DFT results

compound  space group  case  method  remark  electron effective mass [m_e]
Sc3GaAl4N8  Cm  +2% biaxial strain in the (010) plane  GGA-PBEsol  -  0.33
HgCd₄Se₂Te₃  R3m, No. 160  -  r²SCAN  -  0.05
tetragonal lanthanum vanadate  -  uniaxially strained by -1% along [100]  GGA-PBEsol  -  1.17
CN  Pnnm  at 8 GPa  LDA  doubtful: the k-points may have missed a band edge, or a crossing of bands  1.03
LiLuNiSi  F-43m  -  GGA-PBEsol  -  0.67
2H-MoTe2  P63/mmc  +1.5% biaxial strain in the (11-20) plane, other dimensions held  rVV10  doubtful  0.58
AgCuAl₂S₄  I4̄2m, No. 121  ε_biax = +0.5% in the (001) plane  r²SCAN  -  0.25
C₂₂H₈S₆  P1̄, No. 2  under 0.5 GPa  rVV10  doubtful: the cell isn't fully relaxed  6.82
MgSc2Se4  I-4  -  r²SCAN  -  1.30
C₂H₆Cl₅TaTe  Cmc2₁, No. 36  under 4 GPa  r2SCAN+D3(BJ)  doubtful  2.89
tristrontium tungstate  C2/m, No. 12  -  r²SCAN  -  1.00
C₂₀H₁₄N₄  P1̄, No. 2  under 6 GPa  r2SCAN+D3(BJ)  -  1.35
Li₂CdTe₂  P2₁/m, No. 11  under 0.5 GPa  GGA-PBEsol  -  0.34
Sr₆SbP₅  P31m, No. 157  -  BLYP  doubtful: the gap is so narrow that the bands may be inverted  0.27
Cs₃InF₆  I4/mmm, No. 139  -  HLE17  -  0.67
Bi2O2S  Pnnm  +1% biaxial strain in the (100) plane  rSCAN  -  0.22
ZnInGaSe₃Te  P1, No. 1  +2.4% [100] uniaxial strain, lateral dimensions fixed  HSE  -  0.16
La3YSc2O9  P3m1  -  GGA-PBEsol  -  1.46
LaGaH4F2  I4/mmm  on the lattice of LuGaH4F2  GGA-PBEsol  -  0.80
As2SO2  C2  +4.5% biaxial strain in the (001) plane, other dimensions held  GLLB-SC  -  1.03
wolframite-type gallium tantalate  -  ε_biax = -1% in the (010) plane  r²SCAN  -  0.93
scandium pyrogermanate  C2/m, No. 12  under 9 GPa  LDA  -  0.61
carbon dioxide  P4₂/mnm, No. 136  under 2 GPa  r2SCAN+D3(BJ)  -  0.76
Ag₃LaGa₂O₆  C2/m, No. 12  uniaxially strained by -2% along [100]  r²SCAN  -  0.40